Experiment gives bulk MgBi2O6 (P42/mnm) an optical gap of 1.61 eV (diffuse reflectance). With GW (G0W0@r²SCAN), we obtain for a (001)-oriented MgBi2O6 surface in P4_2/mnm (14.7 Å thick layer) a theoretical Eg (direct) of 1.928 eV.
With HISS, we obtain for a (001)-oriented LaAuS2 surface in Pmma (17.3 Å thick layer) a theoretical Eg (direct) of 1.521 eV.
Calculations on a (100)-oriented surface of Na2CN2 (sodium cyanamide) in C2/m (7.1 Å thick layer) with r²SCAN+D3(BJ) yield a theoretical Eg (direct) of 3.071 eV.
Calculations on a (100)-oriented Rb4OBr2 surface in I4/mmm (10.8 Å thick layer) with PBEsol yield a theoretical Eg (direct) of 0.799 eV.
With HISS+SOC, we obtain for a (100)-oriented In2TeS4 surface in I4/m (7.3 Å thick layer) a theoretical Eg (direct) of 3.142 eV.
Calculations on a (100)-oriented In3Al2Sb5 surface in Imm2 (6.8 Å thick layer) with HSE06 yield a theoretical Eg (direct) of 0.849 eV.
Calculations on a (11-20)-oriented YTlSeTe surface in P-6m2 (8.4 Å thick layer) with HSEsol yield a theoretical Eg (direct) of 2.172 eV.
Calculations on BaSrMgAs2 in Cmc2_1 with PBEsol yield a theoretical Eg (direct) of 1.090 eV.
With PBEsol+D3, we obtain for a (010)-oriented MgZnS2 surface in Pmc2_1 (6.8 Å thick layer) a theoretical Eg (direct) of 2.856 eV.
With PBEsol, we obtain for a (101)-oriented Hg2SiS4 surface in I-42m (15.1 Å thick layer) a theoretical Eg (direct) of 1.789 eV.
With HSE06, we obtain for Rb2CdSnCl6 in R-3 a theoretical Eg (direct) of 3.600 eV.
Calculations on the (010) surface of RbCl2F in Cm (11.5 Å film) with HISS yield a theoretical Eg (direct) of 5.199 eV.
Calculations on a (010)-oriented Al2AsSb surface in Pmc2_1 (14.4 Å thick layer) with HSE06 yield a theoretical Eg (direct) of 1.278 eV.
Calculations on a (100)-oriented Sr4PbSe5 surface in I4/m (9.8 Å thick layer) with HSE06 yield a theoretical Eg (direct) of 2.613 eV.
Calculations on the (001) surface of KAt in Fm-3m (14.4 Å film) with HSE06 yield a theoretical Eg (direct) of 4.005 eV.
With HSE06, we obtain for the (001) surface of SrH4N2 in I41/amd (8.2 Å film) a theoretical Eg (direct) of 3.458 eV.